Computed values

* Ir (Fm-3m), cleavage through a sheet of Te on Ir sites in the (111) plane, 3.91 Te per nm² or 1 per 4 primitive cells of the plane, neutral cell, cut between atomic planes 2.22 Å apart: r2SCAN+rVV10 on r2SCAN geometries (remark: not checked against measurements) energy per unit cross-sectional area to cleave into two relaxed surfaces 3.79 J m⁻²
* Rh (No. 225), brittle cleavage along a (111) sheet of Ru solutes occupying Rh lattice sites, 4.0 Ru per nm² or 1 per 4 primitive cells of the plane, neutral cell, cut between atomic planes 2.19 Å apart: r²SCAN (remark: not checked against measurements; may be of another magnetic state; r2SCAN probably overstates the clean faces' magnetism) energy per unit cross-sectional area to cleave into two relaxed surfaces 4.71 J m⁻²
* BP (F-43m), cleavage on the (111) plane, cut between atomic planes 1.96 Å apart, with B outermost on one side and P on the other, reconstructed in a cell of 3.21 × 5.55 Å: HSE06 on r2SCAN geometries (remark: not checked against measurements; may be of another magnetic state; may depend on the slab's thickness) relaxed work of separation W_sep for the lowest-energy structure found with r2SCAN (both surfaces combined) 5.07 J m⁻²
* CoAl (Pm-3m), cleavage on the (111) plane, with a stepped cut in a cell of 3.99 × 6.91 Å: RPBE on rescaled r2SCAN geometries (remark: not checked against measurements) relaxed work of separation W_sep for the lowest-energy structure found with r2SCAN (both surfaces combined) 4.77 J m⁻²